srebrodolskite (dicalcium ferrite) by r²SCAN+U -> Fe 3d orbital occupancy per atom 5.7, centre of gravity of the occupied Fe 3d states with respect to the top of the valence band -5.83 eV, O 2p orbital occupancy per atom 5.3, centre of gravity of the occupied O 2p states with respect to the top of the valence band -2.98 eV
indium sulfide in #55 by r²SCAN+rVV10 -> In 5s orbital occupancy per atom 0.9, centre of gravity of the occupied In 5s states with respect to the top of the valence band -5.73 eV, In 5p orbital occupancy per atom 1.5, S 3p orbital occupancy per atom 4.6, centre of gravity of the occupied S 3p states with respect to the top of the valence band -2.11 eV
cobaltaustinite (CaCoAsO5H) by r²SCAN+U -> As 4p orbital occupancy per atom 1.2, centre of gravity of the occupied As 4p states with respect to the top of the valence band -5.80 eV, O 2p orbital occupancy per atom 5.1, centre of gravity of the occupied O 2p states with respect to the top of the valence band -3.65 eV
FeV3As4 in #6 by r2SCAN meta-GGA -> As 4p orbital occupancy per atom 3.8, arsenic 4p band centre (filled states only, Fermi level at zero) -3.67 eV
Mg2LaCaGe2 in #164 by r2SCAN meta-GGA -> La 5d orbital occupancy per atom 2.4, lanthanum 5d band centre (filled states only, Fermi level at zero) -2.08 eV, La 4f orbital occupancy per atom 0.1, lanthanum 4f band centre (filled states only, Fermi level at zero) -1.73 eV, Ge 4s orbital occupancy per atom 1.6, germanium 4s band centre (filled states only, Fermi level at zero) -8.74 eV
Ga4Pt3ScLa2 in #115 by r2SCAN meta-GGA -> La 5d orbital occupancy per atom 2.1, lanthanum 5d band centre (filled states only, Fermi level at zero) -2.43 eV, La 4f orbital occupancy per atom 0.2, lanthanum 4f band centre (filled states only, Fermi level at zero) -1.78 eV, Sc 3d orbital occupancy per atom 1.7, scandium 3d band centre (filled states only, Fermi level at zero) -1.72 eV
ScTlNa2Br6 in #146 by r²SCAN+rVV10 -> Tl 6s orbital occupancy per atom 2.0, centre of gravity of the occupied Tl 6s states with respect to the top of the valence band -3.30 eV, Tl 6p orbital occupancy per atom 0.8, Sc 3d orbital occupancy per atom 1.5, Br 4p orbital occupancy per atom 5.5, centre of gravity of the occupied Br 4p states with respect to the top of the valence band -1.67 eV
ZrBi3Tl3Te8 in #166 by r²SCAN+rVV10 -> Tl 6s orbital occupancy per atom 1.9, centre of gravity of the occupied Tl 6s states with respect to the top of the valence band -4.96 eV, Tl 6p orbital occupancy per atom 1.2, Bi 6s orbital occupancy per atom 2.0, centre of gravity of the occupied Bi 6s states with respect to the top of the valence band -10.83 eV, Bi 6p orbital occupancy per atom 2.5